Relaxed structures from a DFT study of Ti on Zn's site in ZnSe (F-43m)

They can include metastable forms and reference structures, such as a clean host or a free molecule. Learned potentials proposed many of the starting structures, and made any amorphous part.

A periodic cell (Se128TiZn127, charge +2), relaxed in r2SCAN:
256
Lattice="-11.3332 11.3332 11.3332 11.3332 -11.3332 11.3332 11.3332 11.3332 -11.3332" pbc="T T T"
Se 9.917 9.915 -9.913
Zn 11.335 8.497 -8.499
Zn 8.499 11.333 -8.5
Zn 11.327 5.671 -5.666
Zn 8.496 8.496 -5.679
Se 7.084 7.081 -4.254
Se 9.917 9.915 -4.261
Se 7.08 12.751 -4.261
Se 9.918 4.253 -4.247
Se 15.58 4.252 -4.247
Se 12.748 7.085 -4.248
Se 4.25 15.582 -4.248
Zn 5.647 8.482 -2.859
Zn 8.499 11.333 -2.876
Zn 11.327 2.834 -2.829
Zn 16.981 2.851 -2.807
Zn 8.492 5.661 -2.839
Zn 14.16 5.672 -2.827
Zn 11.329 8.503 -2.85
Zn 5.669 14.163 -2.85
Zn 2.838 16.994 -2.827
Se 4.246 1.419 -1.419
Se 15.58 1.415 -1.413
Se 7.084 4.246 -1.419
Se 12.747 4.251 -1.415
Se 4.246 7.081 -1.419
Se 9.922 7.087 -1.412
Se 7.083 9.918 -1.438
Se 12.745 9.91 -1.412
Se 9.914 12.748 -1.438
Se 4.253 12.756 -1.412
Se 1.417 15.582 -1.415
Se 7.076 15.579 -1.413
Zn 8.43 8.438 -0.062
Zn 5.603 11.264 -0.062
Zn 0.003 -0.003 0.013
Zn 11.334 0 -0.002
Zn 16.995 0.003 0.013
Zn 2.828 2.828 0
Zn 8.496 2.821 -0.004
Zn 14.161 2.834 0.005
Zn 5.647 5.641 -0.018
Zn 11.329 5.65 0.004
Zn 2.806 8.482 -0.018
Zn 2.816 14.163 0.003
Zn -0.001 16.995 0.005
Se 4.248 -1.414 1.416
Se 9.917 -1.413 1.415
Se 15.581 -1.418 1.419
Se 1.416 1.418 1.419
Se 7.081 1.413 1.415
Se 12.75 1.414 1.416
Se 18.414 1.418 1.42
Se 4.246 4.246 1.419
Se 9.917 4.239 1.415
Se -1.417 4.251 1.42
Se 15.579 4.253 1.415
Se 1.412 7.081 1.419
Se 7.083 7.062 1.418
Se 12.745 7.088 1.411
Se 4.227 9.918 1.418
Se 9.895 9.937 1.437
Se 7.103 12.729 1.437
Se 1.404 12.752 1.415
Se 4.253 15.579 1.41
Se 1.419 18.413 1.415
Zn 5.662 -2.821 2.836
Zn 11.336 -2.821 2.83
Zn 2.832 0 2.833
Zn 8.499 0 2.833
Zn 14.165 0 2.833
Zn 0.001 2.835 2.833
Zn 5.662 2.821 2.83
Zn 11.336 2.821 2.837
Zn 16.996 2.835 2.834
Zn 8.499 5.624 2.833
Zn -2.834 5.667 2.833
Zn 2.826 5.661 2.827
Zn 14.171 5.661 2.84
Zn 5.603 8.438 2.765
Zn -0.014 8.496 2.83
Zn -2.834 11.333 2.833
Zn 2.79 11.333 2.833
Ti 8.499 11.333 2.833
Zn -0.013 14.17 2.837
Zn -2.834 17 2.833
Zn 2.827 17.005 2.84
Zn 11.394 8.438 2.903
Zn 5.603 14.228 2.902
Se 4.247 -4.246 4.248
Se 1.417 -1.418 4.247
Se 18.414 -1.418 4.247
Se -1.416 1.418 4.247
Se 15.581 1.418 4.247
Se 12.751 4.246 4.248
Se 9.914 7.062 4.249
Se 7.103 9.937 4.229
Se 4.227 12.748 4.249
Se 9.895 12.729 4.229
Se 1.412 15.585 4.248
Se -1.416 18.415 4.247
Se 15.579 -4.253 4.252
Se 9.917 -4.239 4.252
Se 7.081 -1.413 4.251
Se 12.75 -1.414 4.251
Se 4.248 1.414 4.251
Se 9.917 1.413 4.251
Se 7.08 4.238 4.252
Se 1.419 4.253 4.252
Se -1.42 7.082 4.251
Se 4.253 7.088 4.257
Se -4.248 9.915 4.252
Se 1.404 9.915 4.252
Se -1.421 12.752 4.252
Se -4.248 15.584 4.251
Zn 11.328 -5.65 5.663
Zn 5.648 -5.641 5.685
Zn 2.828 -2.828 5.667
Zn 8.496 -2.821 5.67
Zn 14.161 -2.834 5.662
Zn 0.003 0.003 5.654
Zn 5.663 0 5.669
Zn 11.334 0 5.669
Zn 16.995 -0.003 5.654
Zn -2.831 2.837 5.654
Zn 2.837 2.834 5.662
Zn 8.502 2.821 5.67
Zn 14.17 2.828 5.667
Zn 11.35 5.641 5.685
Zn -5.662 5.662 5.667
Zn -0.001 5.671 5.662
Zn 5.669 5.65 5.663
Zn 8.568 8.438 5.729
Zn -2.834 8.498 5.669
Zn 2.816 8.503 5.663
Zn -5.655 11.33 5.671
Zn -0.014 11.337 5.67
Zn 11.394 11.264 5.729
Zn 5.604 11.402 5.729
Zn -2.835 14.169 5.669
Zn 2.806 14.185 5.685
Zn 8.43 14.228 5.729
Se 12.747 -4.251 7.082
Se 7.084 -4.246 7.086
Se 4.246 -1.419 7.086
Se 9.917 -1.414 7.084
Se 15.58 -1.415 7.08
Se 1.418 1.414 7.079
Se 7.081 1.414 7.084
Se 12.752 1.419 7.086
Se 9.913 4.246 7.086
Se -1.42 4.252 7.079
Se 4.25 4.251 7.082
Se -4.253 7.08 7.086
Se 1.417 7.085 7.082
Se 7.076 7.087 7.079
Se 12.751 7.081 7.086
Se -7.08 9.919 7.086
Se -1.42 9.916 7.084
Se 4.253 9.91 7.079
Se 9.914 9.918 7.105
Se 1.412 12.748 7.086
Se 7.084 12.748 7.105
Se -4.248 12.751 7.084
Zn 11.329 -8.503 8.517
Zn 8.493 -5.661 8.506
Zn 14.159 -5.672 8.494
Zn 5.665 -2.828 8.504
Zn 11.327 -2.834 8.496
Zn 2.838 0.006 8.494
Zn 8.499 0 8.5
Zn 14.159 -0.006 8.494
Zn 5.671 2.834 8.496
Zn 11.332 2.828 8.504
Zn 0.017 2.851 8.474
Zn -2.828 5.672 8.494
Zn 2.838 5.672 8.494
Zn 8.505 5.661 8.506
Zn -5.662 8.499 8.504
Zn -0.001 8.505 8.496
Zn 5.669 8.503 8.517
Zn 11.35 8.482 8.526
Zn -8.495 11.327 8.506
Zn -2.834 11.333 8.5
Zn 2.826 11.339 8.506
Zn 8.499 11.333 8.543
Zn -5.668 14.162 8.496
Se 9.917 -9.915 9.928
Se 7.084 -7.081 9.921
Se 12.747 -7.085 9.915
Se 9.917 -4.253 9.914
Se 4.248 -4.248 9.918
Se 7.085 -1.418 9.916
Se 12.745 -1.415 9.914
Se 4.253 1.415 9.914
Se 9.913 1.418 9.916
Se 1.418 4.252 9.914
Se 7.08 4.253 9.914
Se -7.083 7.082 9.918
Se -1.42 7.087 9.914
Se 4.25 7.084 9.915
Se 9.913 7.081 9.92
Se -9.915 9.918 9.92
Se -4.252 9.919 9.916
Se 1.419 9.914 9.914
Se 7.08 9.915 9.928
Se -1.416 12.747 9.916
Zn 8.496 -8.496 11.346
Zn 5.665 -5.662 11.338
Zn 11.327 -5.671 11.333
Zn 2.849 -2.83 11.337
Zn 8.498 -2.835 11.331
Zn 5.678 0.003 11.33
Zn 11.32 -0.003 11.33
Zn 0.061 0.069 11.271
Zn 8.499 2.836 11.331
Zn -2.765 2.896 11.271
Zn 2.858 2.851 11.315
Zn -5.664 5.683 11.337
Zn 0.017 5.692 11.315
Zn 5.67 5.671 11.333
Zn -8.496 8.499 11.338
Zn -2.831 8.512 11.33
Zn 2.836 8.505 11.333
Zn 8.502 8.496 11.346
Zn -5.67 11.333 11.331
Se 7.085 -4.251 12.749
Se 4.261 -1.418 12.748
Se 9.912 -1.418 12.749
Se 7.085 1.418 12.748
Se 9.913 4.251 12.749
Se -4.253 7.095 12.748
Se 1.437 1.415 12.751
Se -1.419 4.271 12.751
Se 4.253 4.252 12.752
Se 1.418 7.087 12.752
Se 7.081 7.082 12.753
Zn 0.061 2.896 14.098
Zn 5.678 -2.837 14.17
Zn 2.875 0 14.167
Zn 5.678 2.837 14.163
Zn -2.834 5.709 14.167
Zn 2.838 5.672 14.16
Zn 5.663 8.497 14.166
Se 7.081 -7.082 15.581
Se 4.253 -4.252 15.581
Se 1.437 -1.415 15.582
Se 4.26 1.418 15.585
Se 1.411 4.246 15.59
Se -4.25 4.271 15.582
Zn 2.858 -2.851 17.018
Zn 2.849 2.83 16.997
Zn 5.665 5.662 16.995
Se 1.411 1.423 18.412
Se -1.411 4.246 18.412
Se 4.247 4.249 18.415

A periodic cell (Se128TiZn127, charge +1, net moment 1 μB), relaxed in r2SCAN:
256
Lattice="-11.3332 11.3332 11.3332 11.3332 -11.3332 11.3332 11.3332 11.3332 -11.3332" pbc="T T T"
Se 9.907 9.907 -9.873
Zn 11.365 8.459 -8.452
Zn 8.458 11.366 -8.452
Se 9.912 7.077 -7.071
Se 7.076 9.912 -7.071
Zn 5.669 5.669 -5.669
Zn 11.338 5.658 -5.655
Zn 8.5 8.5 -5.652
Zn 5.657 11.338 -5.655
Se 15.583 4.249 -4.25
Se 4.25 4.251 -4.252
Se 4.249 15.584 -4.25
Se 9.914 4.248 -4.247
Se 7.081 7.082 -4.247
Se 12.75 7.08 -4.243
Se 4.247 9.915 -4.247
Se 9.915 9.916 -4.241
Se 7.079 12.75 -4.243
Zn 5.676 2.841 -2.841
Zn 11.333 2.831 -2.832
Zn 2.841 5.677 -2.841
Zn 8.501 5.667 -2.831
Zn 14.168 5.662 -2.828
Zn 5.666 8.501 -2.831
Zn 11.334 8.497 -2.825
Zn 2.831 11.334 -2.832
Zn 8.497 11.335 -2.825
Zn 5.662 14.168 -2.828
Se 4.256 1.415 -1.416
Se 9.916 1.416 -1.417
Se 15.579 1.416 -1.418
Se 7.082 4.249 -1.415
Se 12.749 4.248 -1.416
Se 1.415 4.256 -1.416
Se 4.248 7.083 -1.415
Se 9.915 7.081 -1.414
Se 1.415 9.917 -1.417
Se 7.081 9.915 -1.414
Se 4.247 12.749 -1.416
Ti 0 0 0
Zn 5.684 0 0
Zn 11.333 0 0
Zn 16.981 0 0
Zn 8.504 2.833 -0.001
Zn 14.161 2.833 0.001
Zn 2.864 2.864 -0.029
Zn -0.001 5.685 0
Zn 5.667 5.667 -0.003
Zn 11.333 5.665 0
Zn 2.832 8.504 -0.001
Zn 8.497 8.498 0
Zn -0.001 11.333 0
Zn 5.664 11.333 0
Zn 2.832 14.162 0.001
Zn -0.001 16.982 0
Se 4.256 -1.415 1.416
Se 9.916 -1.416 1.417
Se 15.579 -1.416 1.418
Se 7.086 1.416 1.418
Se 12.749 1.416 1.417
Se 18.41 1.415 1.416
Se 4.246 4.247 1.424
Se 9.916 4.248 1.416
Se 15.583 4.249 1.415
Se -1.416 4.256 1.416
Se 1.416 7.086 1.418
Se 7.079 7.08 1.416
Se 12.75 7.081 1.414
Se -1.416 9.917 1.417
Se 4.247 9.917 1.416
Se 9.915 9.915 1.414
Se 1.415 12.749 1.417
Se 7.081 12.751 1.414
Se -1.417 15.58 1.418
Se 4.248 15.583 1.415
Se 1.415 18.41 1.416
Se 1.425 1.426 1.46
Zn 5.676 -2.841 2.841
Zn 11.333 -2.831 2.832
Zn 16.991 -2.83 2.835
Zn 8.504 -0.002 2.836
Zn 14.161 0.002 2.836
Zn 5.674 2.83 2.835
Zn 11.332 2.831 2.832
Zn 16.989 2.841 2.841
Zn -2.842 5.677 2.841
Zn 2.829 5.675 2.835
Zn 8.498 5.662 2.828
Zn 14.164 5.667 2.831
Zn -0.002 8.505 2.836
Zn 5.662 8.498 2.828
Zn 11.331 8.497 2.825
Zn -2.832 11.334 2.832
Zn 2.831 11.332 2.832
Zn 8.497 11.331 2.825
Zn 0.001 14.162 2.836
Zn 5.666 14.165 2.831
Zn -2.83 16.991 2.835
Zn 2.841 16.989 2.841
Zn 2.874 -0.033 2.881
Zn -0.033 2.874 2.881
Se 9.914 -4.248 4.247
Se 15.583 -4.249 4.25
Se 7.082 4.249 4.25
Se 12.751 4.248 4.247
Se 4.249 7.083 4.25
Se 9.916 7.08 4.243
Se -4.248 9.915 4.247
Se 7.079 9.916 4.243
Se 4.247 12.751 4.247
Se 4.25 -4.251 4.252
Se 1.419 -1.42 4.27
Se 7.083 -1.416 4.251
Se 12.749 -1.417 4.251
Se -1.42 1.42 4.27
Se 4.256 1.421 4.262
Se 9.917 1.417 4.251
Se 15.582 1.416 4.251
Se -4.251 4.251 4.252
Se 1.42 4.256 4.262
Se -1.417 7.084 4.251
Se 1.416 9.917 4.251
Se -1.417 12.749 4.251
Se -4.25 15.584 4.25
Se 1.415 15.583 4.251
Zn 8.488 8.488 5.647
Zn 5.669 -5.669 5.669
Zn 2.844 -2.845 5.686
Zn 8.502 -2.833 5.668
Zn 14.166 -2.831 5.665
Zn -0.001 0 5.691
Zn 5.675 -0.005 5.678
Zn 11.333 0 5.667
Zn -2.845 2.845 5.686
Zn 2.832 2.833 5.681
Zn 8.499 2.831 5.665
Zn 14.164 2.833 5.668
Zn -5.67 5.669 5.669
Zn -0.006 5.675 5.678
Zn 5.663 5.664 5.665
Zn 11.328 5.658 5.655
Zn -2.834 8.502 5.668
Zn 2.83 8.5 5.665
Zn -0.001 11.333 5.667
Zn 5.657 11.328 5.655
Zn -2.832 14.166 5.665
Zn 2.833 14.164 5.668
Se 7.083 -4.251 7.083
Se 12.749 -4.25 7.082
Se 4.253 -1.417 7.09
Se 9.916 -1.416 7.082
Se 1.417 1.417 7.092
Se 7.085 1.418 7.086
Se 12.749 1.416 7.082
Se 9.917 4.25 7.082
Se -1.417 4.253 7.09
Se 4.251 4.251 7.087
Se -4.251 7.084 7.083
Se 1.418 7.086 7.086
Se 7.082 7.082 7.081
Se 12.753 7.077 7.071
Se -1.417 9.916 7.083
Se 4.249 9.917 7.082
Se 9.913 9.913 7.063
Se -4.25 12.749 7.082
Se 1.416 12.75 7.082
Se 7.076 12.754 7.071
Zn 8.503 -5.658 8.498
Zn 5.67 -2.835 8.505
Zn 11.334 -2.828 8.497
Zn 2.835 -0.002 8.508
Zn 8.501 -0.001 8.501
Zn -0.002 2.836 8.508
Zn 5.666 2.832 8.502
Zn 11.331 2.828 8.497
Zn -2.835 5.671 8.505
Zn 2.831 5.666 8.502
Zn 8.491 5.656 8.492
Zn 14.162 5.658 8.498
Zn -5.659 8.504 8.498
Zn -0.001 8.502 8.501
Zn 5.656 8.492 8.492
Zn 11.3 8.459 8.452
Zn -2.829 11.335 8.497
Zn 2.828 11.332 8.497
Zn 8.458 11.301 8.452
Zn 5.658 14.163 8.498
Se 7.086 -7.086 9.909
Se 4.253 -4.253 9.917
Se 9.916 -4.247 9.915
Se 1.418 -1.418 9.919
Se 7.085 -1.416 9.917
Se -1.419 1.418 9.919
Se 4.251 1.418 9.919
Se 9.917 1.416 9.916
Se 12.749 4.247 9.915
Se -4.254 4.253 9.917
Se 1.417 4.252 9.919
Se 7.084 4.25 9.918
Se -7.087 7.086 9.909
Se -1.417 7.085 9.917
Se 4.25 7.084 9.918
Se 9.917 7.077 9.917
Se -4.247 9.917 9.915
Se 1.416 9.918 9.916
Se 7.076 9.918 9.917
Zn 5.665 -5.666 11.336
Zn 2.835 -2.836 11.333
Zn 8.5 -2.829 11.335
Zn -0.001 0 11.333
Zn 5.668 0 11.333
Zn -2.836 2.836 11.333
Zn 2.835 2.836 11.333
Zn 8.5 2.829 11.332
Zn -5.666 5.666 11.336
Zn -0.001 5.668 11.333
Zn 5.665 5.666 11.33
Zn -2.829 8.5 11.335
Zn 2.828 8.5 11.332
Zn 8.468 8.469 11.304
Zn 8.468 -8.469 11.362
Zn -8.47 8.469 11.362
Se 7.084 -4.25 12.748
Se 4.251 -1.418 12.747
Se 1.417 1.418 12.747
Se 7.085 1.416 12.749
Se -1.418 4.252 12.747
Se 4.253 4.253 12.749
Se -4.251 7.084 12.748
Se 1.416 7.085 12.749
Se 7.086 7.086 12.757
Zn 5.666 -2.832 14.164
Zn 2.835 0.002 14.158
Zn 0.001 2.836 14.158
Zn 5.67 2.835 14.161
Zn -2.832 5.666 14.164
Zn 2.834 5.671 14.161
Se 4.251 -4.251 15.58
Se 1.417 -1.418 15.574
Se -1.418 1.418 15.574
Se 4.253 1.417 15.576
Se -4.252 4.251 15.58
Se 1.416 4.253 15.576
Zn 2.832 -2.833 16.985
Zn -0.001 0 16.976
Zn 5.675 0.005 16.988
Zn -2.833 2.833 16.985
Zn 2.844 2.845 16.98
Zn 0.004 5.675 16.988
Se 4.256 -1.421 18.405
Se 1.419 1.42 18.397
Se -1.421 4.256 18.405
Zn 2.874 0.033 19.785
Zn 0.032 2.874 19.785
Se 1.425 -1.426 21.206
Se -1.426 1.426 21.206

A periodic cell (Se128TiZn127, net moment 2 μB), relaxed in r2SCAN:
256
Lattice="-11.3332 11.3332 11.3332 11.3332 -11.3332 11.3332 11.3332 11.3332 -11.3332" pbc="T T T"
Se 9.857 9.858 -9.857
Zn 11.329 8.472 -8.472
Zn 8.472 11.33 -8.472
Se 9.909 7.064 -7.063
Se 7.063 9.91 -7.064
Zn 5.665 5.665 -5.665
Zn 11.334 5.655 -5.655
Zn 8.496 8.497 -5.66
Zn 5.655 11.335 -5.655
Se 15.578 4.253 -4.253
Se 9.916 9.917 -4.251
Se 4.252 15.578 -4.253
Se 4.248 4.249 -4.249
Se 9.915 4.243 -4.243
Se 7.08 7.08 -4.245
Se 12.749 7.083 -4.249
Se 4.243 9.916 -4.243
Se 7.082 12.75 -4.249
Zn 5.667 2.833 -2.833
Zn 11.334 2.829 -2.829
Zn 16.992 2.836 -2.837
Zn 2.833 5.667 -2.833
Zn 8.5 5.665 -2.831
Zn 14.164 5.668 -2.832
Zn 5.665 8.501 -2.831
Zn 11.332 8.5 -2.834
Zn 2.829 11.334 -2.829
Zn 8.5 11.333 -2.834
Zn 5.667 14.165 -2.832
Zn 2.836 16.993 -2.836
Se 4.25 1.418 -1.418
Se 9.914 1.415 -1.415
Se 15.584 1.417 -1.417
Se 7.083 4.25 -1.416
Se 12.749 4.249 -1.416
Se 1.417 4.25 -1.418
Se 4.25 7.084 -1.416
Se 9.917 7.084 -1.417
Se 1.414 9.915 -1.414
Se 7.083 9.917 -1.417
Se 4.249 12.75 -1.415
Se 1.416 15.584 -1.416
Ti -0.001 0 0.001
Zn 5.664 0 0
Zn 11.332 0 0
Zn 17.001 0 0
Zn 8.498 2.833 0.001
Zn 14.167 2.833 0
Zn 2.861 2.861 0.004
Zn 0 5.665 0
Zn 5.678 5.678 -0.001
Zn 11.332 5.666 0
Zn 2.833 8.499 0.001
Zn 8.504 8.504 -0.001
Zn -0.001 11.333 0
Zn 5.666 11.333 0
Zn 2.832 14.167 0
Zn -0.001 17.001 0
Se 4.25 -1.418 1.418
Se 9.914 -1.415 1.415
Se 15.584 -1.417 1.417
Se 7.081 1.417 1.417
Se 12.751 1.415 1.415
Se 18.415 1.418 1.418
Se 9.916 4.249 1.416
Se -1.419 4.25 1.418
Se 4.269 4.269 1.424
Se 15.582 4.25 1.416
Se 1.416 7.082 1.417
Se 7.09 7.09 1.418
Se 12.748 7.084 1.417
Se -1.415 9.915 1.415
Se 4.249 9.916 1.416
Se 9.918 9.918 1.418
Se 7.083 12.749 1.417
Se 1.414 12.751 1.415
Se -1.417 15.584 1.417
Se 4.249 15.582 1.417
Se 1.417 18.416 1.418
Se 1.475 1.476 1.476
Zn 5.667 -2.833 2.834
Zn 11.334 -2.829 2.829
Zn 16.993 -2.836 2.837
Zn 8.498 0 2.833
Zn 14.167 0 2.833
Zn 5.673 2.837 2.837
Zn 11.331 2.829 2.829
Zn 16.998 2.833 2.833
Zn -2.834 5.667 2.834
Zn 2.836 5.673 2.837
Zn 8.501 5.668 2.833
Zn 14.165 5.665 2.831
Zn 0 8.499 2.833
Zn 5.667 8.501 2.833
Zn 11.333 8.5 2.834
Zn -2.829 11.334 2.829
Zn 2.828 11.332 2.829
Zn 8.5 11.333 2.834
Zn -0.001 14.167 2.833
Zn 5.665 14.166 2.832
Zn -2.837 16.993 2.837
Zn 2.833 16.999 2.834
Zn 2.86 0.004 2.861
Zn 0.003 2.861 2.861
Se 4.248 -4.249 4.249
Se 9.915 -4.243 4.243
Se 12.75 -1.416 4.25
Se 9.916 1.416 4.25
Se -4.25 4.249 4.249
Se 12.75 4.243 4.243
Se 9.916 7.083 4.249
Se -4.243 9.915 4.243
Se 1.415 9.916 4.25
Se 7.083 9.917 4.25
Se -1.416 12.75 4.25
Se 4.242 12.75 4.243
Se 15.578 -4.253 4.253
Se 1.417 -1.418 4.251
Se 7.083 -1.416 4.251
Se -1.418 1.418 4.251
Se 4.269 1.424 4.27
Se 15.582 1.416 4.25
Se 1.423 4.269 4.27
Se 7.087 4.253 4.253
Se -1.417 7.084 4.25
Se 4.253 7.088 4.253
Se -4.254 15.578 4.253
Se 1.415 15.582 4.25
Zn 5.664 -5.665 5.665
Zn 11.334 -5.655 5.655
Zn 2.833 -2.833 5.668
Zn 8.5 -2.831 5.666
Zn 14.164 -2.833 5.668
Zn -0.001 0 5.665
Zn 5.677 -0.001 5.679
Zn 11.333 0 5.667
Zn -2.834 2.834 5.668
Zn 2.836 2.837 5.674
Zn 8.501 2.833 5.668
Zn 14.165 2.831 5.666
Zn -5.666 5.665 5.665
Zn -0.002 5.678 5.678
Zn 5.668 5.668 5.669
Zn 11.331 5.655 5.655
Zn -2.832 8.5 5.666
Zn 2.832 8.502 5.668
Zn 8.499 8.5 5.666
Zn -5.656 11.335 5.655
Zn -0.001 11.333 5.667
Zn 5.654 11.331 5.655
Zn -2.833 14.164 5.668
Zn 2.831 14.166 5.666
Se 9.909 -7.064 7.064
Se 7.08 -4.245 7.08
Se 12.749 -4.249 7.083
Se 4.249 -1.416 7.084
Se 9.917 -1.417 7.084
Se 1.416 1.417 7.083
Se 7.09 1.418 7.091
Se 12.748 1.417 7.084
Se 9.917 4.249 7.083
Se -1.417 4.25 7.084
Se 4.253 4.253 7.088
Se -4.246 7.08 7.08
Se 1.417 7.09 7.091
Se 7.084 7.084 7.085
Se 12.756 7.064 7.064
Se -7.064 9.91 7.064
Se -1.418 9.917 7.084
Se 4.249 9.917 7.083
Se 9.915 9.915 7.083
Se -4.25 12.749 7.083
Se 1.416 12.749 7.084
Se 7.063 12.757 7.064
Zn 11.329 -8.473 8.472
Zn 8.496 -5.66 8.497
Zn 5.665 -2.832 8.501
Zn 11.332 -2.834 8.5
Zn 2.832 0 8.499
Zn 8.504 -0.001 8.505
Zn 0 2.833 8.499
Zn 5.667 2.833 8.502
Zn 11.333 2.834 8.5
Zn -2.832 5.666 8.501
Zn 2.832 5.668 8.502
Zn 8.499 5.666 8.5
Zn -5.661 8.497 8.497
Zn -0.002 8.504 8.504
Zn 5.665 8.5 8.5
Zn 11.337 8.472 8.473
Zn -8.473 11.329 8.473
Zn -2.835 11.333 8.5
Zn 2.834 11.334 8.5
Zn 8.472 11.337 8.472
Se 9.857 -9.858 9.858
Se 7.063 -7.064 9.91
Se 9.916 -4.251 9.917
Se 4.242 -4.243 9.916
Se 1.414 -1.415 9.915
Se 7.083 -1.417 9.917
Se -1.415 1.415 9.916
Se 4.249 1.416 9.917
Se 9.918 1.418 9.919
Se -4.244 4.243 9.916
Se 1.415 4.25 9.917
Se 7.083 4.25 9.917
Se -7.065 7.064 9.91
Se -1.417 7.084 9.918
Se 4.249 7.083 9.917
Se 9.915 7.083 9.916
Se -9.858 9.857 9.858
Se -4.252 9.916 9.917
Se 1.417 9.918 9.919
Se 7.082 9.915 9.916
Zn 8.472 -8.472 11.329
Zn 5.654 -5.655 11.335
Zn 2.828 -2.829 11.334
Zn 8.5 -2.834 11.333
Zn -0.001 0 11.333
Zn 5.666 0 11.333
Zn -2.829 2.829 11.335
Zn 2.828 2.829 11.333
Zn 8.5 2.834 11.334
Zn -5.656 5.655 11.335
Zn -0.001 5.667 11.334
Zn 5.655 5.655 11.332
Zn -8.473 8.472 11.33
Zn -2.835 8.5 11.333
Zn 2.834 8.5 11.334
Zn 8.472 8.472 11.337
Se 7.082 -4.25 12.749
Se 7.083 1.417 12.749
Se -4.25 7.083 12.75
Se 1.416 7.084 12.749
Se 4.249 -1.416 12.75
Se 1.414 1.415 12.752
Se -1.416 4.249 12.751
Se 4.242 4.243 12.751
Se 7.063 7.064 12.757
Zn 5.667 -2.833 14.165
Zn 2.832 0 14.168
Zn -0.001 2.833 14.168
Zn 5.665 2.831 14.166
Zn -2.833 5.668 14.165
Zn 2.831 5.666 14.166
Se 4.252 -4.253 15.578
Se 1.416 -1.417 15.584
Se -1.417 1.417 15.585
Se 4.25 1.416 15.583
Se -4.254 4.253 15.579
Se 1.416 4.25 15.583
Zn 2.836 -2.836 16.993
Zn -0.001 0 17.002
Zn -2.837 2.836 16.993
Zn 2.833 2.833 16.999
Se 1.417 1.418 18.416
